First-principles data

compound, symmetry, functional, result
rhombohedral UCuBi2S6, "R3, rhombohedral", r2SCAN+rVV10, mean atoms-in-molecules (AIM) charge on Bi 1.41 e; mean atoms-in-molecules (AIM) charge on Cu 0.58 e; mean atoms-in-molecules (AIM) charge on U 2.14 e; mean atoms-in-molecules (AIM) charge on S -0.92 e
monoclinic MoP5O15, "P21/m, monoclinic", r2SCAN+U+rVV10, mean atoms-in-molecules (AIM) charge on Mo 2.52 e; mean atoms-in-molecules (AIM) charge on P 3.87 e; mean atoms-in-molecules (AIM) charge on O -1.46 e
cubic HgNa6F8, "Fm-3m, cubic", r2SCAN, mean atoms-in-molecules (AIM) charge on Na 0.90 e; mean atoms-in-molecules (AIM) charge on Hg 1.20 e; mean atoms-in-molecules (AIM) charge on F -0.82 e
monoclinic Ni3CoSi4, "Pm, monoclinic", r2SCAN, mean atoms-in-molecules (AIM) charge on Co -0.57 e; mean atoms-in-molecules (AIM) charge on Ni -0.51 e; mean atoms-in-molecules (AIM) charge on Si 0.53 e
Zr3AgZn2, P4/mmm, r2SCAN, mean atoms-in-molecules (AIM) charge on Zr 1.13 e; mean atoms-in-molecules (AIM) charge on Ag -1.16 e; mean atoms-in-molecules (AIM) charge on Zn -1.11 e
Mg2Ru2As, P4/mbm, r2SCAN, mean atoms-in-molecules (AIM) charge on Mg 1.57 e; mean atoms-in-molecules (AIM) charge on Ru -1.33 e; mean atoms-in-molecules (AIM) charge on As -0.49 e
triclinic TlRuHF6, "P1, triclinic", r2SCAN, mean atoms-in-molecules (AIM) charge on Tl 0.94 e; mean atoms-in-molecules (AIM) charge on Ru 2.19 e; mean atoms-in-molecules (AIM) charge on H 0.74 e; mean atoms-in-molecules (AIM) charge on F -0.65 e
BaSr7Cu4Co4O24, Cm, r2SCAN+U, mean atoms-in-molecules (AIM) charge on Ba 1.58 e; mean atoms-in-molecules (AIM) charge on Sr 1.64 e; mean atoms-in-molecules (AIM) charge on Cu 1.42 e; mean atoms-in-molecules (AIM) charge on Co 1.74 e; mean atoms-in-molecules (AIM) charge on O -1.07 e